## Sr2Cu3InGe4 (P-4m2)
r²SCAN results
Re(ε) at 633 nm: 4.3
imaginary part of the dielectric constant at a wavelength of 633 nm: 14

## Pd7Sn3 (C2/m)
r²SCAN results
reflectivity for light of wavelength 450 nm: 51 %
reflectivity for light of wavelength 550 nm: 58 %
reflectivity for light of wavelength 633 nm: 61 %
reflectivity for light of wavelength 650 nm: 62 %